According to LAK on r2SCAN geometries, an In atom (bonded to 6 O; 3.69 Å from the defect) at interstitial H (charge -1; as H on metal; nearest metals Zn at 1.7 Å, In at 1.9 Å, Zn at 2.8 Å, Zn at 3.0 Å and Zn at 3.4 Å) in amorphous indium zinc oxide with an atomic In:Zn ratio of 2:1 (remark: such values missed their lab check, which had only other elements; a learned potential made the glass; usually not the lowest form at this charge; includes a lasting rearrangement of the glass) has a ¹¹⁵In C_Q of 173 MHz.
At the LAK on r2SCAN geometries level, an In atom (bonded to 6 O; 3.50 Å from the defect) at an O vacancy (charge 0; the missing O was bonded to 2 Ga and 1 Zn; nearest metals Ga at 1.5 Å, Ga at 1.7 Å, Zn at 2.1 Å, Ga at 3.2 Å and In at 3.5 Å) in amorphous In-Ga-Zn-O (In:Ga:Zn = 10:1:1) (remark: such values missed their lab check, which had only other elements; a learned potential made the glass; it may ionize in a larger cell) shows a ¹¹⁵In C_Q of -231 MHz.